DFT results

Within CCSD(T)//ωB97X-D3(BJ), the electron-attachment-induced cleavage of vapor-phase VOCl2 into neutral VCl2 and the atomic oxygen anion (remark: not checked against measurements; some of this molecule's thresholds have a large triples correction) is found to have a thermodynamic energy threshold E_thr at 0 K of 4.68 eV. An O atom (bonded to 2 Ga and 1 Zn; 2.93 Å from the defect) at interstitial H (charge -1; as H on metal; nearest metals Zn at 1.7 Å, Zn at 1.8 Å, Zn at 1.9 Å, Ga at 3.1 Å and Ga at 3.5 Å) in amorphous gallium-zinc oxide (2:1 Ga:Zn) was studied in r²SCAN (remark: not checked against measurements; a learned potential made the glass; usually not the lowest form at this charge; includes a lasting rearrangement of the glass; without the cell's charged background, about 0.2 eV higher per unit of positive charge; with the core hole its sign may differ), where its ΔEB(O 1s, initial state) with respect to the pristine-film O average equals -0.43 eV and its defect-induced initial-state shift in the O 1s binding energy of the same atom equals 0.05 eV. Within HSE06-D3(BJ)//r2SCAN+rVV10, the etch step (*N)2(*NH)Si(NH2) + H2O(g) → (*N)(*NH)Si(NH2)(OH) + *NH (H2O breaking the Si-N back bond (to *N)) on amorphous Si3N4 with 4.3 NH2 and 4.3 NH per nm² (at the Si that starts bonded to N at 1.71, N at 1.71, N at 1.81 and N at 1.85 Å, whose 1.85 Å bond breaks, 1.16 nm² cell) (remark: its edge-sharing tetrahedra may be unusually reactive; one patch of a glass that a learned potential made; one site of one small amorphous model; the surface is metastable, as it has a lower form) is found to have a calculated Eg of the thin slab with adsorbed products, surface states included of 4.69 eV. Within r2SCAN-D4//ωB97X-D3(BJ), gaseous MoCp2 (name: bis(cyclopentadienyl)molybdenum) is found to have a vertical IP of 5.92 eV and an AIE of 5.84 eV. Within r2SCAN+rVV10, SF6 on amorphous HfO2 with 6.7 OH/nm² (undissociated, 0.84 molecules/nm²) (remark: one small patch, and a learned potential made the glass) is found to have an adsorbate charge state from Bader charge analysis (net charge, electron gain negative) of -0.05 e and a vacuum-level change caused by the adsorbate of -0.06 eV. gaseous WF2Cl3⁻ (anion of: trichlorodifluorotungsten) was studied in ωB97M-V//ωB97X-D3(BJ), where its spin multiplicity of the ground state equals 3. Within LDA, wurtzite GaN with 16.7% Gd on the cation sublattice (biaxially strained (+2%) (0001) film, single Ga40Gd8N48 SQS, coherent polarization reversal through the layered hexagonal phase) is found to have a half of the polarisation reversal 2P_s along the c-axis of 113.8 μC cm⁻². An O atom (bonded to 1 In and 3 Zn; 3.02 Å from the defect) at an O vacancy holding one H (charge -1; as H on metal; the missing O was bonded to 1 Ga and 2 Zn; nearest metals Ga at 1.8 Å, Zn at 2.3 Å, Zn at 2.7 Å, In at 3.1 Å and Ga at 3.8 Å) in InGaZnO4 (amorphous, low density, 4.75 g/cm³) was studied in HSE06 on r2SCAN geometries (remark: such values missed their lab check; a learned potential made the glass; metals trap two of the electrons, and in HSE06 such forms are almost never as stable as charge +1), where its ¹⁷O quadrupole coupling constant (C_Q) equals -2.15 MHz. Within ωB97X-D3(BJ), the vapor-phase ligand metathesis of CuCl with SiH2I2 giving CuI and SiH2ClI is found to have a Cu–Cl bond distance (reacting bond, first reactant) of 2.08 angstrom, a MBO(Cu–Cl) for the reacting bond in the first reactant of 0.94, a q_Hirshfeld(Cu) in the first reactant of 0.42 e, a reacting Si-I bond distance in reactant 2 of 2.41 angstrom, a Mayer bond order of the reacting Si-I bond in the second reactant of 1.18 and a net atomic charge of Si in the second reactant from Hirshfeld analysis of 0.24 e. Within LAK, Zn7Ru9Sb8 (space group Fm-3m) (after r2SCAN structural relaxation) is found to have an average Fermi velocity of 3.53 ×10⁵ m/s. Within ωB97M-V without VV10//ωB97X-D3(BJ), gaseous SeO2Cl (name: chlorodioxoselenium) is found to have an electric dipole moment of 2.04 D. Within HSE06 on r2SCAN geometries, a Zn atom (neighbours O at 1.91, 1.96, 1.97 and 2.04 Å; nearest metal In at 2.91 Å; 3.96 Å from the defect) at interstitial H (charge +1; as a hydroxyl; nearest metals In at 2.3 Å, Zn at 2.5 Å, In at 2.6 Å, In at 2.6 Å and In at 2.9 Å) in amorphous In-Zn oxide (In:Zn = 1:1) (remark: such values missed their lab check; a learned potential made the glass) is found to have a ⁶⁷Zn quadrupole coupling C_Q (eQV_zz/h) of 14.2 MHz and a quadrupolar asymmetry parameter ηQ of 0.42. The etch step (*Si)2(*SiF)Si• + CHF3(g) → (*Si)2(*SiF)SiF + CHF2(g) (the dangling bond taking F from CHF3) on Si(100) 2×1 with both atoms of every dimer bearing one F (1.18 nm^2 surface supercell) was studied in r2SCAN+rVV10 (remark: this method missed its lab check on barriers; its electronic state is in doubt; semilocal DFT tends to lower or remove radicals' barriers), where its energy barrier from the adsorbed state equals 0.96 eV, its transition state energy with respect to the separated reactants equals 0.63 eV, its reverse barrier from the adsorbed products equals 1.25 eV and its overall energy barrier, desorption included (largest energy rise from any state to any later state) equals 0.96 eV. Al(NMe2)3 adsorbed on Ir(111), with a quarter layer of O in fcc hollows (2×2) (coverage 0.98 per nm², intact) was studied in rev-vdW-DF2 (remark: not checked against measurements; counts from the monomer, though the vapour can be largely dimers), where its electronic adsorption energy ΔE_ads, exothermic negative equals -3.07 eV. Within CCSD(T)//ωB97X-D3(BJ), the dissociation of IrO2F2 into IrO2F and F in the gas phase (remark: not checked against measurements; some of this molecule's thresholds have a large triples correction) is found to have a BDE(0 K) of 1.88 eV. polar orthorhombic (Pca21) HfO2 with Ce on 12.5% of the cation sites, with the dopants clustered on neighbouring sites (stress-free, Hf28Ce4O64 cell, single domain, axis 1 the long one and 3 along the polarization as counted from fluorite) was studied in r2SCAN+rVV10 (remark: not checked against measurements), where its elastic constant C11 equals 374 GPa, its elastic constant C22 equals 400 GPa, its elastic constant C33 equals 390 GPa, its elastic constant C23 equals 138 GPa, its elastic constant C13 equals 121 GPa and its elastic constant C12 equals 152 GPa.